DFT results

Within DFT (r2SCAN), monoclinic ordered Ta0.5Nb0.5Ge2 (C2/m) is found to have a shortest distance between two atoms of 2.764 Å.

Sb substituting for Bi in Ti6ZnBi (Pm-3) (1 in 4) was studied in DFT-PBEsol, where its substitution energy equals -1.12 eV.

Within DFT (r2SCAN), Bi substituting for Mn (BiMn) in orthorhombic HfMnMgSe4 (Imma) (substituted fraction x = 1/4) is found to have a substitution energy of 1.80 eV.

Within SCAN, the (11-20) surface of trigonal CdTlSbCl6 (P312) (6.8 Å thick film) is found to have an electron affinity of 3.51 eV.